First-principles data

We ran DFT (r2SCAN) on Mn2FePtNi4 intermetallic in #25 (remark: doubtful: it includes the strain energy of another functional's geometry) and found that its ΔHf is -0.20 eV/atom.